Q: What does r²SCAN give for tetragonal CeCdP$_{2}$O$_{8}$ (I$\bar{4}$m2)?
A: The volume per atom is 12.2 Å³ per atom.

Q: What does r²SCAN give for orthorhombic CeSi$_{3}$N$_{5}$ (P2$_{1}$2$_{1}$2$_{1}$)?
A: The depth of the other spin channel's band edge below the valence band maximum is 1.77 eV and the opposite-spin conduction band edge above the CBM is 0.77 eV.

Task: estimate the r²SCAN result for tetragonal gold indium bismuth antimonide (Au$_{4}$InBiSb$_{2}$) (I4/mmm).
Answer: distance between the nearest gold and indium atoms 2.78 Å, distance between the nearest gold and bismuth atoms 2.87 Å and distance between the nearest gold and antimony atoms 2.87 Å

Task: estimate the r²SCAN result for tetragonal hafnium nitride (Hf$_{4}$N$_{3}$) (I4/mmm).
Answer: mean atoms-in-molecules (AIM) basin volume for Hf 14.2 Å3 and mean atoms-in-molecules (AIM) basin volume for N 12.0 Å3

Task: estimate the r²SCAN result for rhombohedral strontium iridium oxide (SrIrO$_{3}$) (R$\bar{3}$c).
Answer: bare plasma frequency ω$_{pl}$ 2.22 eV, √⟨v_F²⟩ 2.47 ×10⁵ m/s, interconnect figure of merit ρλ 26.5 ×10⁻¹⁶ Ω m², lowest free-carrier plasma energy 2.11 eV, largest intraband plasma frequency 2.28 eV and figure of merit ρλ along the optimal transport axis 25.3 ×10⁻¹⁶ Ω m²

Q: What does r²SCAN give for tetragonal intermetallic La$_{2}$MgAl$_{2}$ (P4/mbm)?
A: The net magnetization is 0.076 T and the P(E$_{F}$) is -2 %.

Q: What does r²SCAN+rVV10 give for monoclinic AuRb$_{6}$I$_{3}$Br$_{2}$ (C2/m)?
A: The volume per atom is 44.3 Å³ per atom.

Task: estimate the r²SCAN result for orthorhombic La$_{3}$SbO$_{4}$Cl$_{4}$ (Pmm2).
Answer: distance between the nearest antimony and oxygen atoms 2.09 Å, distance between the nearest lanthanum and oxygen atoms 2.39 Å and distance between the nearest lanthanum and chlorine atoms 3.05 Å

Q: What does r²SCAN+rVV10 give for CeCdBr6 (C2/m)?
A: The distance between the nearest cadmium and bromine atoms is 2.75 Å and the distance between the nearest cerium and bromine atoms is 2.75 Å.

Task: estimate the r²SCAN result for orthorhombic intermetallic TiIrZn (Cmcm).
Answer: orbital-resolved DOS at E$_{F}$ for Ti 3d (eV⁻¹ per Ti atom) 0.57, orbital-resolved DOS at E$_{F}$ for Ir 5d (eV⁻¹ per Ir atom) 0.17 and orbital-resolved DOS at E$_{F}$ for Zn 3d (eV⁻¹ per Zn atom) 0.010

Task: estimate the r²SCAN result for orthorhombic niobium antimonide (NbSb) (Cmcm).
Answer: orbital-resolved DOS at E$_{F}$ for Nb 4d (eV⁻¹ per Nb atom) 0.73, orbital-resolved DOS at E$_{F}$ for Sb 5s (eV⁻¹ per Sb atom) 0.015 and orbital-resolved DOS at E$_{F}$ for Sb 5p (eV⁻¹ per Sb atom) 0.092

Task: estimate the r²SCAN result for Pd6Cu3Ag2 (R-3m).
Answer: orbital-resolved DOS at E$_{F}$ for Pd 4d (eV⁻¹ per Pd atom) 0.78, orbital-resolved DOS at E$_{F}$ for Cu 3d (eV⁻¹ per Cu atom) 0.11 and orbital-resolved DOS at E$_{F}$ for Ag 4d (eV⁻¹ per Ag atom) 0.053